DFT results

We ran rev-vdW-DF2 on WBSe₃ (P3̄m1, No. 164) and found that its density is 7.48 g/cm³ and its energy above competing phases is 12 meV/atom.
When ReAl₂Si (P4₂/mnm, No. 136) is calculated with r2SCAN+rVV10, the density is 6.33 g/cm³, the energy above competing phases is 193 meV/atom and the cohesive energy is 5.28 eV/atom.
When Sn₄Se₉ (C2/m, No. 12) is calculated with r2SCAN+rVV10, the density is 5.62 g/cm³ and the cohesive energy is 3.22 eV/atom.
We ran DFT-PBEsol on CeZr₃C₂N₂ (P2₁/m, No. 11) and found that its density is 7.35 g/cm³, its energy above competing phases is 32 meV/atom and its states at Fermi level is 0.38 per eV per atom.
When Ba3HgFe4(SO4)8 (P-3) is calculated with r2SCAN+U, the density is 4.12 g/cm³ and the energy above competing phases is 36 meV/atom.
We ran r2SCAN+rVV10 on Y₄Bi₃S (R3̄m, No. 166) and found that its density is 7.42 g/cm³, its energy above competing phases is 58 meV/atom, its cohesive energy is 4.89 eV/atom and its states at Fermi level is 0.24 per eV per atom.
We ran DFT (r2SCAN) on BaHf(BO₃)₂ (R3̄, No. 148) and found that its density is 5.53 g/cm³, its energy above competing phases is -38 meV/atom and its cohesive energy is 6.99 eV/atom.
When lanthanum orthotantalate (I4₁/a, No. 88) is calculated with DFT (r2SCAN), the density is 7.51 g/cm³, the energy above competing phases is 13 meV/atom and the cohesive energy is 7.38 eV/atom.
We ran r2SCAN+rVV10 on K2NaSc9In6Se18 (Cmcm) and found that its density is 4.84 g/cm³, its energy above competing phases is 30 meV/atom and its cohesive energy is 4.46 eV/atom.
When Th₂CSb (R3̄m, No. 166) is calculated with DFT (r2SCAN), the density is 9.85 g/cm³, the energy above competing phases is 75 meV/atom, the cohesive energy is 6.23 eV/atom and the states at Fermi level is 0.61 per eV per atom.
When titanium(IV) oxide-II is calculated with r2SCAN+rVV10, the density is 4.35 g/cm³, the energy above competing phases is -148 meV/atom and the cohesive energy is 6.92 eV/atom. Experiment gives it a density of 4.33 g/cm³ (columbite TiO2-II). Experiment gives TiO2 (phase not stated) a cohesive energy of 6.47 eV per atom.
When HfTaRu₂ (Fm3̄m, No. 225) is calculated with DFT (r2SCAN), the density is 14.37 g/cm³, the energy above competing phases is 56 meV/atom, the cohesive energy is 7.32 eV/atom and the states at Fermi level is 0.76 per eV per atom.